Computed values

crystal, symmetry, case, functional, remark, result
W, Im3̄m, "unsupported 1.19-nm-thick nanosheet with (111) faces, made, number of atomic layers N = 13", PBEsol on rescaled r2SCAN geometries, this method missed its lab check on elements' work functions, work function 4.21 eV
bare (111) face of copper, -, "reaction Ta(NMe2)5 → Ta(NMe2)4* + NMe2* (Ta(NMe2)5 = pentakis(dimethylamido)tantalum) at a full inhibitor layer of butanethiol (bound by BuSH → C4H9S* + ½ H2; 6.1 per nm²), supercell area of 1.48 nm²", rev-vdW-DF2//r2SCAN+rVV10, "not checked against measurements; a higher saddle may lie on the way; a surface atom is drawn up, over an unknown barrier; from a constrained structure, not a true saddle", "ΔE_TS (vs. separated reactants) 2.67 eV; activation barrier from the adsorbed state 3.14 eV; ΔE‡ shift of the TS level by the inhibitor (inhibited − uninhibited, best site on each) 2.30 eV"
α-Al₂O₃, -, "chromium atom occupying an aluminum lattice site, total magnetic moment 4 μB for q = -1 and 5 μB for q = -2", HSE06 hybrid DFT, -, ε(-1/-2) − E_v 7.77 eV; E_c − ε(-1/-2) 0.35 eV
the gas-phase reaction GeF2Cl2 → GeFCl2 + F, -, -, CCSD(T)//PBE0-D3(BJ), -, bond dissociation enthalpy at 298 K 513.0 kJ mol⁻¹
RuAl(110) with 1.0 fluorine atoms per square nanometre on the terrace, -, "etch step *AlF2 + *F → AlF3(g) (the Al is an adatom, and takes F from the terrace), cell area 1.00 nm²", RPBE//r2SCAN+rVV10, not checked against measurements; its electronic state is in doubt; r2SCAN+rVV10's magnetism here may be an artefact, reaction energy to the separated products 0.33 eV; ΔE_rxn (to adsorbed products) -0.57 eV; E_des(product) 0.89 eV; E_rxn to the adsorbed product (lowest-energy configuration found) -0.57 eV; desorption energy of the gaseous product relative to its most stable adsorbed state found 0.90 eV
the reaction CH3OH* + F* → CH3O* + HF* on Rh(111), -, -, rev-vdW-DF2, -, O-H separation at the saddle point for the dissociating bond 2.06 Å; hydrogen-fluorine distance in the activated complex (bond being formed) 0.95 Å; magnitude of the TS imaginary frequency with the slab atoms held fixed 147 1/cm; net charge on the adsorbate at the saddle point (Bader partitioning) -0.48 e; zero-point energy contribution to the forward activation barrier -0.07 eV
"anatase TiO₂:Gd (2 Gd replacing Ti, 1 O vacancy, 12-formula-unit cell)", -, "energetically preferred among sampled configurations, mechanically free, P1 structure, axes a ≤ b of the anatase parent cell", DFT (PBEsol), the same calculation in PBEsol on the r2SCAN+rVV10 structure missed its lab check; the anatase cell is partly reconstructed, electronic contribution to the permittivity along a 5.97; high-frequency dielectric constant along b 5.74; optical dielectric constant along the c axis 6.02
α-BiLi, -, -, PBEsol + Boltzmann transport, the same calculation in r2SCAN missed its lab check, "a-axis electron mean free path at 295 K, ρλ/ρ_ph 11.2 nm; c-axis electron mean free path at 295 K, ρλ/ρ_ph 7.58 nm; λ_e along a (current-weighted, T = 295 K) 11.2 nm; current-weighted average electronic mean free path in the c direction at 295 K 8.78 nm"